Simulation summary

Calculations on an isolated system of one neutral silver atom and one neutral tellurium atom (lowest state found, E(AB) − E(A) − E(B)) with scalar-relativistic Hartree-Fock (remark: not checked against measurements) yield an E_int at R = 0.35 Å of 9145.8 eV, an E_int at R = 0.4 Å of 6346.3 eV, an E_int at R = 0.45 Å of 4609.2 eV, an E_int at R = 0.5 Å of 3437.2 eV, an E_int at R = 0.6 Å of 1961.5 eV and an E_int at R = 0.7 Å of 1137.6 eV.

Calculations on an isolated pair of neutral C and P atoms (lowest electronic state found, relative to the separate atoms) with scalar-relativistic PBE0 (remark: not checked against measurements) yield an E_int at R = 0.7 Å of 95.93 eV, an E_int at R = 0.8 Å of 61.43 eV, an E_int at R = 0.9 Å of 36.09 eV, an E_int at R = 1 Å of 18.81 eV, an E_int at R = 1.1 Å of 7.759 eV and an E_int at R = 1.2 Å of 1.090 eV.

With scalar-relativistic r2SCAN, we obtain for an isolated system of one neutral beryllium atom and one neutral chlorine atom (lowest state found, E(AB) − E(A) − E(B)) (remark: not checked against measurements) an E_int at R = 1.3 Å of 1.140 eV, an E_int at R = 1.4 Å of -1.513 eV and an E_int at R = 1.5 Å of -3.095 eV.

Calculations on an isolated system of one neutral nitrogen atom and one neutral rhenium atom (lowest state found, E(AB) − E(A) − E(B)) with scalar-relativistic LDA (remark: not checked against measurements; lacks spin-orbit coupling, which matters here) yield an E_int at R = 1.4 Å of -5.077 eV and an E_int at R = 1.5 Å of -6.984 eV.

With scalar-relativistic CCSD(T), we obtain for an isolated pair of neutral Ga and Nb atoms (lowest electronic state found, relative to the separate atoms) (remark: not checked against measurements) an E_int at R = 1 Å of 140.7 eV, an E_int at R = 1.1 Å of 91.22 eV, an E_int at R = 1.2 Å of 59.35 eV, an E_int at R = 1.3 Å of 38.72 eV, an E_int at R = 1.4 Å of 25.33 eV and an E_int at R = 2 Å of 0.449 eV.

Calculations on an isolated system of one neutral beryllium atom and one neutral krypton atom (lowest state found, E(AB) − E(A) − E(B)) with scalar-relativistic ωB97M-V (remark: not checked against measurements) yield an E_int at R = 0.35 Å of 901.5 eV, an E_int at R = 0.4 Å of 655.3 eV, an E_int at R = 0.45 Å of 480.6 eV, an E_int at R = 0.5 Å of 358.4 eV, an E_int at R = 0.6 Å of 211.5 eV and an E_int at R = 0.7 Å of 134.5 eV.

Calculations on an isolated system of one neutral thallium atom and one neutral lead atom (lowest state found, E(AB) − E(A) − E(B)) with scalar-relativistic CCSD(T) (remark: not checked against measurements; lacks spin-orbit coupling, which matters here) yield an E_int at R = 2 Å of 5.055 eV, an E_int at R = 2.2 Å of 1.405 eV, an E_int at R = 2.4 Å of -0.544 eV and an E_int at R = 2.6 Å of -1.406 eV.

With scalar-relativistic CCSD(T), we obtain for an isolated system of one neutral neon atom and one neutral tantalum atom (lowest state found, E(AB) − E(A) − E(B)) (remark: not checked against measurements; lacks spin-orbit coupling, which matters here) an E_int at R = 2.4 Å of 0.378 eV, an E_int at R = 2.6 Å of 0.237 eV, an E_int at R = 2.8 Å of 0.145 eV and an E_int at R = 3 Å of 0.084 eV.

Calculations on an isolated system of one neutral boron atom and one neutral chlorine atom (lowest state found, E(AB) − E(A) − E(B)) with scalar-relativistic LDA (remark: not checked against measurements) yield an E_int at R = 1.3 Å of -2.141 eV and an E_int at R = 1.4 Å of -4.348 eV.

Calculations on an isolated pair of neutral Sc and Br atoms (lowest electronic state found, relative to the separate atoms) with scalar-relativistic ωB97M-V (remark: not checked against measurements) yield an E_int at R = 2 Å of -2.304 eV and an E_int at R = 2.2 Å of -3.584 eV.

With scalar-relativistic MP2, we obtain for an isolated system of one neutral ruthenium atom and one neutral bismuth atom (lowest state found, E(AB) − E(A) − E(B)) (remark: not checked against measurements; lacks spin-orbit coupling, which matters here) an E_int at R = 1.2 Å of 132.8 eV, an E_int at R = 1.4 Å of 56.05 eV, an E_int at R = 1.5 Å of 34.98 eV, an E_int at R = 1.6 Å of 21.45 eV, an E_int at R = 1.8 Å of 6.337 eV and an E_int at R = 2 Å of 0.028 eV.

Calculations on an isolated system of one neutral iron atom and one neutral indium atom (lowest state found, E(AB) − E(A) − E(B)) with scalar-relativistic Hartree-Fock (remark: not checked against measurements) yield an E_int at R = 0.3 Å of 8119.8 eV, an E_int at R = 0.35 Å of 5471.0 eV, an E_int at R = 0.4 Å of 3817.3 eV, an E_int at R = 0.45 Å of 2756.8 eV, an E_int at R = 0.5 Å of 2021.0 eV and an E_int at R = 0.6 Å of 1073.1 eV.

Calculations on an isolated system of one neutral silicon atom and one neutral rhodium atom (lowest state found, E(AB) − E(A) − E(B)) with scalar-relativistic ωB97M-V (remark: not checked against measurements) yield an E_int at R = 1.8 Å of -3.119 eV and an E_int at R = 2 Å of -3.905 eV.

With scalar-relativistic Hartree-Fock, we obtain for an isolated system of one neutral antimony atom and one neutral lead atom (lowest state found, E(AB) − E(A) − E(B)) (remark: not checked against measurements) an E_int at R = 0.4 Å of 9006.0 eV, an E_int at R = 0.45 Å of 6331.0 eV, an E_int at R = 0.5 Å of 4611.9 eV, an E_int at R = 0.6 Å of 2612.6 eV, an E_int at R = 0.7 Å of 1528.1 eV and an E_int at R = 0.8 Å of 928.2 eV.

Calculations on an isolated system of one neutral magnesium atom and one neutral gold atom (lowest state found, E(AB) − E(A) − E(B)) with scalar-relativistic Hartree-Fock (remark: not checked against measurements) yield an E_int at R = 2 Å of 0.792 eV and an E_int at R = 2.2 Å of -0.321 eV.

With scalar-relativistic r2SCAN, we obtain for an isolated system of one neutral iron atom and one neutral yttrium atom (lowest state found, E(AB) − E(A) − E(B)) (remark: not checked against measurements) an E_int at R = 0.25 Å of 10357.6 eV, an E_int at R = 0.3 Å of 6841.0 eV, an E_int at R = 0.35 Å of 4536.3 eV, an E_int at R = 0.4 Å of 3140.9 eV, an E_int at R = 0.45 Å of 2255.8 eV and an E_int at R = 0.5 Å of 1649.3 eV.

With scalar-relativistic r2SCAN, we obtain for an isolated pair of neutral Se and Hg atoms (lowest electronic state found, relative to the separate atoms) (remark: not checked against measurements) an E_int at R = 0.8 Å of 596.0 eV, an E_int at R = 0.9 Å of 366.0 eV, an E_int at R = 1 Å of 226.0 eV, an E_int at R = 1.1 Å of 141.1 eV, an E_int at R = 1.2 Å of 89.04 eV and an E_int at R = 1.3 Å of 56.63 eV.

Calculations on an isolated pair of neutral Au atoms (lowest electronic state found, relative to the separate atoms) with scalar-relativistic Hartree-Fock (remark: not checked against measurements) yield an E_int at R = 1.6 Å of 28.56 eV, an E_int at R = 1.8 Å of 11.31 eV, an E_int at R = 2 Å of 3.689 eV, an E_int at R = 2.2 Å of 0.541 eV and an E_int at R = 2.4 Å of -0.585 eV.

With scalar-relativistic CCSD(T), we obtain for an isolated system of one neutral argon atom and one neutral nickel atom (lowest state found, E(AB) − E(A) − E(B)) (remark: not checked against measurements; less sure, as one determinant describes the pair poorly) an E_int at R = 1.8 Å of 1.829 eV, an E_int at R = 2.4 Å of 0.317 eV and an E_int at R = 2.6 Å of 0.276 eV.

Calculations on an isolated system of one neutral calcium atom and one neutral xenon atom (lowest state found, E(AB) − E(A) − E(B)) with scalar-relativistic MP2 (remark: not checked against measurements) yield an E_int at R = 0.6 Å of 1059.2 eV, an E_int at R = 0.7 Å of 639.5 eV, an E_int at R = 0.8 Å of 414.1 eV, an E_int at R = 0.9 Å of 282.2 eV, an E_int at R = 1 Å of 197.4 eV and an E_int at R = 1.1 Å of 138.6 eV.

Calculations on an isolated system of one neutral magnesium atom and one neutral iodine atom (lowest state found, E(AB) − E(A) − E(B)) with scalar-relativistic r2SCAN (remark: not checked against measurements) yield an E_int at R = 1.8 Å of 4.064 eV, an E_int at R = 2 Å of 0.197 eV, an E_int at R = 2.2 Å of -1.634 eV and an E_int at R = 2.4 Å of -2.366 eV.

With scalar-relativistic CCSD(T), we obtain for an isolated system of one neutral nitrogen atom and one neutral silicon atom (lowest state found, E(AB) − E(A) − E(B)) (remark: not checked against measurements) an E_int at R = 0.9 Å of 38.21 eV, an E_int at R = 1 Å of 20.33 eV, an E_int at R = 1.1 Å of 9.074 eV, an E_int at R = 1.2 Å of 2.322 eV, an E_int at R = 1.3 Å of -1.502 eV and an E_int at R = 1.4 Å of -3.471 eV.

With scalar-relativistic Hartree-Fock, we obtain for an isolated pair of neutral K and Ti atoms (lowest electronic state found, relative to the separate atoms) (remark: not checked against measurements) an E_int at R = 0.5 Å of 895.7 eV, an E_int at R = 0.6 Å of 538.4 eV, an E_int at R = 0.7 Å of 331.4 eV, an E_int at R = 0.8 Å of 203.5 eV, an E_int at R = 0.9 Å of 131.2 eV and an E_int at R = 1 Å of 90.11 eV.

With scalar-relativistic Hartree-Fock, we obtain for an isolated system of one neutral fluorine atom and one neutral magnesium atom (lowest state found, E(AB) − E(A) − E(B)) (remark: not checked against measurements) an E_int at R = 1.5 Å of -2.495 eV.

With scalar-relativistic Hartree-Fock, we obtain for an isolated pair of neutral Co and Nb atoms (lowest electronic state found, relative to the separate atoms) (remark: not checked against measurements) an E_int at R = 1.2 Å of 40.90 eV, an E_int at R = 1.3 Å of 26.52 eV, an E_int at R = 1.4 Å of 18.07 eV, an E_int at R = 1.5 Å of 13.15 eV, an E_int at R = 1.6 Å of 9.976 eV and an E_int at R = 1.8 Å of 5.494 eV.

Calculations on an isolated system of one neutral manganese atom and one neutral copper atom (lowest state found, E(AB) − E(A) − E(B)) with scalar-relativistic PBE0 (remark: not checked against measurements) yield an E_int at R = 1.2 Å of 30.82 eV, an E_int at R = 1.3 Å of 20.03 eV, an E_int at R = 1.4 Å of 12.48 eV, an E_int at R = 1.5 Å of 7.633 eV, an E_int at R = 1.6 Å of 4.493 eV and an E_int at R = 1.8 Å of 1.046 eV.

Calculations on an isolated system of one neutral argon atom and one neutral ruthenium atom (lowest state found, E(AB) − E(A) − E(B)) with scalar-relativistic CCSD(T) (remark: not checked against measurements) yield an E_int at R = 1.3 Å of 32.23 eV, an E_int at R = 1.4 Å of 21.65 eV, an E_int at R = 1.5 Å of 14.60 eV, an E_int at R = 1.6 Å of 9.760 eV, an E_int at R = 1.8 Å of 4.312 eV and an E_int at R = 2 Å of 2.009 eV.

Calculations on an isolated system of one neutral niobium atom and one neutral tungsten atom (lowest state found, E(AB) − E(A) − E(B)) with scalar-relativistic r2SCAN (remark: not checked against measurements) yield an E_int at R = 0.35 Å of 10177.8 eV, an E_int at R = 0.4 Å of 6980.3 eV, an E_int at R = 0.45 Å of 4892.5 eV, an E_int at R = 0.5 Å of 3445.6 eV, an E_int at R = 0.6 Å of 1814.9 eV and an E_int at R = 0.7 Å of 1032.9 eV.

Calculations on an isolated system of one neutral beryllium atom and one neutral copper atom (lowest state found, E(AB) − E(A) − E(B)) with scalar-relativistic MP2 (remark: not checked against measurements) yield an E_int at R = 0.8 Å of 48.67 eV, an E_int at R = 0.9 Å of 29.48 eV, an E_int at R = 1 Å of 18.38 eV, an E_int at R = 1.1 Å of 11.57 eV, an E_int at R = 1.2 Å of 7.122 eV and an E_int at R = 1.3 Å of 4.109 eV.

Calculations on an isolated pair of neutral H and La atoms (lowest electronic state found, relative to the separate atoms) with scalar-relativistic CCSD(T) (remark: not checked against measurements) yield an E_int at R = 0.8 Å of 34.11 eV, an E_int at R = 0.9 Å of 21.09 eV, an E_int at R = 1 Å of 12.88 eV, an E_int at R = 1.1 Å of 7.591 eV, an E_int at R = 1.2 Å of 4.098 eV and an E_int at R = 1.3 Å of 1.727 eV.

Calculations on an isolated system of one neutral lithium atom and one neutral potassium atom (lowest state found, E(AB) − E(A) − E(B)) with scalar-relativistic r2SCAN (remark: not checked against measurements) yield an E_int at R = 0.05 Å of 11631.1 eV, an E_int at R = 0.07 Å of 7419.6 eV, an E_int at R = 0.1 Å of 4420.1 eV, an E_int at R = 0.125 Å of 3124.6 eV, an E_int at R = 0.15 Å of 2326.8 eV and an E_int at R = 0.2 Å of 1431.8 eV.

With scalar-relativistic MP2, we obtain for an isolated system of one neutral strontium atom and one neutral tantalum atom (lowest state found, E(AB) − E(A) − E(B)) (remark: not checked against measurements; lacks spin-orbit coupling, which matters here; less sure, as one determinant describes the pair poorly) an E_int at R = 2.2 Å of 1.344 eV and an E_int at R = 2.4 Å of 0.666 eV.